{"formula": "Ru2TiGe", "sg": "Fm-3m", "case": "at 300 K", "xc": "r2SCAN", "frequency ω at which the normalized cumulative κ_L of 100 nm grains reaches 50% [cm⁻¹]": 149, "frequency ω at which the normalized cumulative κ_L of 100 nm grains reaches 90% [cm⁻¹]": 224}
{"formula": "Na4NiO6Te", "sg": "P-1", "case": "evaluated at temperature T = 600 K", "xc": "r2SCAN+U", "frequency ω at which the normalized cumulative κ_L of 100 nm grains reaches 50% [cm⁻¹]": 80, "frequency ω at which the normalized cumulative κ_L of 100 nm grains reaches 90% [cm⁻¹]": 272}
{"formula": "Cu3La3Sb4", "sg": "I-43d", "case": "evaluated at temperature T = 600 K", "xc": "r2SCAN", "frequency ω at which the normalized cumulative κ_L of 100 nm grains reaches 50% [cm⁻¹]": 52, "frequency ω at which the normalized cumulative κ_L of 100 nm grains reaches 90% [cm⁻¹]": 120}
{"formula": "F6MgZn2", "sg": "P-31m", "case": "evaluated at temperature T = 300 K", "xc": "r2SCAN", "frequency ω at which the normalized cumulative κ_L of 100 nm grains reaches 50% [cm⁻¹]": 90, "frequency ω at which the normalized cumulative κ_L of 100 nm grains reaches 90% [cm⁻¹]": 283}
{"formula": "Ba3MnO9Sb2", "sg": "C2/c", "case": "evaluated at temperature T = 300 K", "xc": "r2SCAN+U", "frequency ω at which the normalized cumulative κ_L of 100 nm grains reaches 50% [cm⁻¹]": 67, "frequency ω at which the normalized cumulative κ_L of 100 nm grains reaches 90% [cm⁻¹]": 355}
{"formula": "AgGeP3Si", "sg": "Cm", "case": "evaluated at temperature T = 600 K", "xc": "r2SCAN", "frequency ω at which the normalized cumulative κ_L of 100 nm grains reaches 50% [cm⁻¹]": 68, "frequency ω at which the normalized cumulative κ_L of 100 nm grains reaches 90% [cm⁻¹]": 174}
{"formula": "Ca2N3Ta", "sg": "Cmc21", "case": "evaluated at temperature T = 300 K", "xc": "r2SCAN", "frequency ω at which the normalized cumulative κ_L of 100 nm grains reaches 50% [cm⁻¹]": 87, "frequency ω at which the normalized cumulative κ_L of 100 nm grains reaches 90% [cm⁻¹]": 214}
{"formula": "CrO8V3Zn2", "sg": "R-3", "case": "evaluated at temperature T = 600 K", "xc": "r2SCAN+U", "frequency ω at which the normalized cumulative κ_L of 100 nm grains reaches 50% [cm⁻¹]": 100, "frequency ω at which the normalized cumulative κ_L of 100 nm grains reaches 90% [cm⁻¹]": 248}
{"formula": "calcium orthostannate (Ca2SnO4)", "sg": "Imma", "case": "evaluated at temperature T = 300 K", "xc": "r2SCAN", "frequency ω at which the normalized cumulative κ_L of 100 nm grains reaches 50% [cm⁻¹]": 87, "frequency ω at which the normalized cumulative κ_L of 100 nm grains reaches 90% [cm⁻¹]": 248}
{"formula": "Bi2K2MgYb", "sg": "P-4m2", "case": "evaluated at temperature T = 300 K", "xc": "r2SCAN+rVV10", "frequency ω at which the normalized cumulative κ_L of 100 nm grains reaches 50% [cm⁻¹]": 31, "frequency ω at which the normalized cumulative κ_L of 100 nm grains reaches 90% [cm⁻¹]": 83}
{"formula": "ordered K0.25Li0.75BO2", "sg": "R-3", "case": "evaluated at temperature T = 600 K", "xc": "r2SCAN", "frequency ω at which the normalized cumulative κ_L of 100 nm grains reaches 50% [cm⁻¹]": 58, "frequency ω at which the normalized cumulative κ_L of 100 nm grains reaches 90% [cm⁻¹]": 183}
{"formula": "KNaO7P2Zn", "sg": "P21/c", "case": "evaluated at temperature T = 300 K", "xc": "r2SCAN", "frequency ω at which the normalized cumulative κ_L of 100 nm grains reaches 50% [cm⁻¹]": 50, "frequency ω at which the normalized cumulative κ_L of 100 nm grains reaches 90% [cm⁻¹]": 220}